B2AsP (P-4m2, No. 115) | HSE | theoretical min. direct gap 1.99 eV | bandgap calculated with spin–orbit coupling (SOC) 1.74 eV | mass density 4.22 g/cm³ | signed distance to the hull of all other phases (positive above) 27 meV atom⁻¹
MgAl2Te4 (P-3m1, No. 164) | r²SCAN | ΔEf -0.7 eV atom⁻¹
Ba3Sc2O6 (I4/mmm) | HSE | theoretical bandgap 3.4 eV
TaHg2Ga (P4/mmm) | r²SCAN | ΔEf 0.3 eV atom⁻¹
Cu2SnSeS2 (Cmc21, No. 36) | r²SCAN | V/N 21 Å³/atom
Hg2Cd2TeSe3 (C2, No. 5), temperature: 300 | Boltzmann equation in r2SCAN+rVV10 | average lattice thermal conductivity at room temperature from the Boltzmann transport equation with r2SCAN 0.42 W m-1 K-1 | 300 K lattice thermal conductivity (LTC) in the lowest-κ direction from r2SCAN Boltzmann transport calculations 0.40 W m-1 K-1 | anisotropy factor κ_lat(max)/κ_lat(min) at room temperature from the BTE with the r2SCAN meta-GGA 1.08 | mean phonon Γ/ω at room temperature (r2SCAN BTE) 7.89 % | Wigner coherence term as a fraction of the total lattice thermal conductivity at room temperature (r2SCAN, Boltzmann transport) 25.00 %
LiBiSe2 (Fd-3m, No. 227) | DD-r2SCANH with spin-orbit coupling | difference between the lowest direct and fundamental band gaps (E_dir − Eg) in DD-r2SCANH 0.24 eV
PbLa2ZrO7 (101) (Imma, No. 74) | r²SCAN (remark: may be polar) | surface energy per unit area 1.1 J m-2
CsSi (C2/c, No. 15) | HSE | theoretical min. direct gap 2.12 eV | bandgap calculated with spin–orbit coupling (SOC) 2.12 eV
SrSm3Si4 (Cmcm, No. 63) | r²SCAN | V/N 24 Å³/atom
monoclinic Lu4Al2O9 | r²SCAN | V/N 13 Å³/atom
TaWPt2 (I-4m2, No. 119) | r²SCAN | mass density 19.61 g/cm³ | cohesive energy Ec 7.06 eV atom⁻¹ | N(EF) 0.872 per eV per atom
Hf2GaC (R-3m, No. 166) | r²SCAN | ΔEf -0.8 eV atom⁻¹
Ti8C7 (P4332) | r²SCAN | G-modulus 177 GPa | Young's modulus 421 GPa
MgCoPt2 (P4/mmm, No. 123), V_Mg^0 defect | r²SCAN | vacancy-induced change in total magnetic moment 0.00 μ_B
KAu2Sb2 (P4/nmm) | r2SCAN+rVV10 | mass density 8.77 g/cm³ | signed distance to the hull of all other phases (positive above) 21 meV atom⁻¹ | cohesive energy Ec 3.12 eV atom⁻¹ | N(EF) 0.32 per eV per atom
CaO2 (Pnnm) | r2SCAN+rVV10 | theoretical min. direct gap 4.07 eV
YOF (P21/c, No. 14) | PBEsol, at the ground state's structure | predicted Ce³⁺ 5d level position below the host CBM 0.63 eV
MgMn6Sn4Si2 (P6/mmm, No. 191) | r²SCAN | largest site-resolved magnetic moment 3.30 μ_B | saturation magnetization 0.00 T | absolute spin polarisation at the Fermi level 0.00 % | energetic preference for ferromagnetism over the lowest-lying alternative ordering -34 meV per magnetic atom
inverse perovskite Ba3PbO (Pm-3m) | r2SCAN+rVV10 | G-modulus 28 GPa | Young's modulus 69 GPa
Ag3NbS4 (P-43m, No. 215) | r²SCAN | V/N 28 Å³/atom
clinoferrosilite (FeSiO3) | r²SCAN | G-modulus 51 GPa | Young's modulus 131 GPa [measured: FeSiO3 (ferrosilite): shear modulus 52 GPa (298 K, polycrystalline average)]
La2Ti2SiO9 (C2/m) | HSE | theoretical min. direct gap 4.28 eV
Ca15Hf2Ti13Tc2O48 (01-1) (P1, No. 1) | r²SCAN | surface energy per unit area 1.4 J m-2
BaCu2Te2 (Pnma, No. 62) | r²SCAN | V/N 26 Å³/atom
MgHf2ZnAl8 (Pmm2) | r²SCAN | net spin moment 0.0 μB/atom
Mg2Ni3Al2 (I4/mmm, No. 139) | r²SCAN | ΔEf -0.4 eV atom⁻¹
Li2Ba2AgAsTe2 (P3m1) | r2SCAN+rVV10 | bulk elastic modulus 37 GPa
Ba3(O2)7 (C2/m) | r2SCAN+rVV10 | largest site-resolved magnetic moment 0.57 μ_B | saturation magnetization 0.00 T | energetic preference for ferromagnetism over the lowest-lying alternative ordering -9 meV per magnetic atom
Cu2Ti5O12 (P21/c) | r2SCAN+U+rVV10 | largest site-resolved magnetic moment 0.66 μ_B | energetic preference for ferromagnetism over the lowest-lying alternative ordering -27 meV per magnetic atom
Li2Rh3Sn (P-3m1), (10-10) surface | r2SCAN+rVV10 | electron work function 3.7 eV
Mg5TeSe3S (R-3m, No. 166) | r²SCAN | mass density 4.09 g/cm³ | signed distance to the hull of all other phases (positive above) 57 meV atom⁻¹ | cohesive energy Ec 3.51 eV atom⁻¹